DFT (r2SCAN) predicts that a F interstitial (F$_{\mathrm{i}}$) in MgN$_3$Zr$_2$ (No. 62) has a binding energy of a single interstitial F atom of 0.94 eV, an excess volume of the cell with one added F atom over the pristine cell of 11.2 Å³ and a M$_{tot}$(host cell + one F atom) − M$_{tot}$(host cell) of 0.00 μ_B. r2SCAN+rVV10 predicts that bismite (Bi$_2$O$_3$) has a total magnetic moment per atom of 0.00 μ_B/atom. hybrid DFT (HSE06) gives LiO$_8$Ta$_3$ (No. 15) a calculated bandgap energy of 4.95 eV. r2SCAN+rVV10 gives the (110) zinc-blende CdSe surface (No. 216) an electron affinity at the semilocal level of 4.86 eV and a semilocal ionization energy of 5.94 eV. Measurements on CdSe (P63mc) find an electron affinity of 4.95 eV (approximate value). Measurements on CdSe (phase not stated) find an ionisation energy of 6.62 eV (single crystal, (110) face, 1x1 surface). the study of adsorption in HSE06+D4 (starting from r2SCAN+rVV10's structures) gives the (11$\bar{2}$) Bi$_4$S$_9$Sb$_2$ surface (No. 15) an E$_{ads}$ of CO (HSE06+D4) of -0.22 eV. r2SCAN+rVV10 gives Cu$_2$Te$_3$Ti (No. 12) an enthalpy of formation of -0.48 eV atom⁻¹. DFT (r2SCAN) predicts that CdPtF6 (R-3) has a modulus of elasticity in shear of 16 GPa and an elastic modulus of 42 GPa. DFT (r2SCAN) gives Ce2Ru3Ir3B4 (P2/m) a density of 12.50 g/cc, an energy above the convex hull of competing phases of 5 meV per atom, a cohesive energy of 6.77 eV atom⁻¹ and a total density of states (TDOS) at E$_F$ of 0.56 per eV per atom. DFT (r2SCAN) predicts that the (0001) BiPd$_2$Te$_2$ surface (No. 194) has a r2SCAN-calculated oxygen adsorption energy ΔE_O of 2.15 eV, a ΔE_CO* (r2SCAN) of -0.04 eV and an atomic oxygen adsorption energy minus CO adsorption energy from the r²SCAN meta-GGA of 2.184 eV. DFT (r2SCAN) predicts that UFeIr2 (P4/mmm) has a total magnetic moment per atom of 0.38 μ_B/atom. HSEsol predicts that Cd$_8$Mg$_4$OTe$_{15}$Zn$_4$ (No. 1) has an average volume per atom of 30.4 Å^3/atom. DFT (r2SCAN) gives tetragonal Mo$_2$N a density of 9.53 g/cc, an energy above the convex hull of competing phases of 44 meV per atom, a cohesive energy of 5.67 eV atom⁻¹ and a total density of states (TDOS) at E$_F$ of 0.68 per eV per atom. Experiment gives it a density of 9.3 g/cm³ (β, tetragonal). r2SCAN+rVV10 predicts that a neutral Se-site vacancy (V$_{\mathrm{Se}}$) in CdMg$_2$Se$_4$Zn (No. 121) has a net moment change per monovacancy (ΔM$_{vac}$) of 0.00 μ_B. DFT (r2SCAN) predicts that As in dilute solid solution in C$_2$Nb$_2$Ti (No. 15) has a solution energy of As on the C site of 1.64 eV, a ΔH$_{sol}$(As on C site) at saturation of 3.29 eV and a relaxation volume of As on the C site of 12.7 Å³. DFT (r2SCAN) gives CoHfSn (No. 190) (no spin) an average volume per atom of 17.1 Å^3/atom. r2SCAN+rVV10 gives the (11$\bar{1}$) Cd$_4$GeSe$_6$ surface (No. 9) a γ$_{surf}$ of 0.44 J m⁻². r2SCAN+rVV10 gives Cd2TeS (P-4m2) a B$_0$ of 51 GPa. r2SCAN+rVV10 gives AlRb$_6$Sb$_3$ (No. 11) a modulus of elasticity in shear of 8 GPa and an elastic modulus of 21 GPa. r2SCAN+rVV10 gives Heusler Fe$_2$SiTi a B$_0$ of 256 GPa. r2SCAN+rVV10, against HSE06's band edges predicts that As substituting for S (As$_{\mathrm{S}}$) in Hg$_2$MgS$_3$ (No. 44) has a donor ionization energy ΔE$_D$ from the conduction band edge of 0.86 eV, an acceptor level above the VBM of 0.68 eV and a deepest defect level measured from the nearest band edge of 0.68 eV. r2SCAN+rVV10, against HSE06's band edges gives a H interstitial (H$_{\mathrm{i}}$) in AgAs$_2$In$_3$Te$_2$ (No. 115) an E$_f$(H_i⁺, E$_F$ = E$_{VBM}$) of 1.23 eV. r2SCAN+rVV10 predicts that delafossite CoO$_2$Pt has an enthalpy of formation of -1.12 eV atom⁻¹. HSEsol gives cubic Cs16Ag7Nd8CuBr48 (Fm-3m, #225) (remark: 4f levels left out) a calculated bandgap energy of 4.02 eV. r2SCAN+rVV10 predicts that As$_2$CuGa$_3$Te$_2$ (No. 5) has an enthalpy of formation of -0.34 eV atom⁻¹.